Simulation summary

## β-Si3N4(0001) functionalized with NH2 at 6.0/nm² and NH at 6.0/nm², band of the less bonded N-H stretch of hydrogen-bonded NH2 bonded to Hf and Si (one mode per cell) at the reacting site after the step N-H* + HfI4 → N-HfI3* + HI, 1.5 nm² cell
r2SCAN+rVV10 results
remark: not checked against measurements; the product may have lower forms
infrared intensity (per cell, field normal to the surface): 11 km/mol

## clean Al(111) surface, band of the Mo-F stretch of F bonded to Al and Mo (the 2nd highest in wavenumber of 3 such; one mode per cell) at the reacting site after the step MoF6 → MoF5* + F*, 1.1 nm² cell
r2SCAN+rVV10 results
remark: not checked against measurements; the product may have lower forms
infrared intensity (per cell, field normal to the surface): 0.1 km/mol

## SiO2(101) (α-cristobalite, 4.9 single silanols/nm²), band of the rock of CH3 bonded to N (the highest in wavenumber of 3 such; 3 modes per cell) at the reacting site after the step Zr-O-H* + Hf(NMe2)4 → Zr-O-Hf(NMe2)3* + HNMe2 (earlier: ZrCl4 binds at O-H and loses Cl as HCl, then H2O replaces the grafted group's Cl with OH, releasing HCl (three times)), 1.6 nm² cell
rev-vdW-DF2 results
remark: not checked against measurements; the product may have lower forms
infrared intensity (per cell, field normal to the surface): 35 km/mol

## bare Mo(110), band of the C-H stretch of CH3 bonded to three Mo (the lower in wavenumber of 2 such; one mode per cell) at the reacting site after the step Pt(MeCp)Me3 → Pt(MeCp)Me2* + Me*, 1.1 nm² cell
DFT-PBEsol results
remark: not checked against measurements; other bonds also changed, which the equation doesn't show; the product may have lower forms
infrared intensity (per cell, field normal to the surface): 0.3 km/mol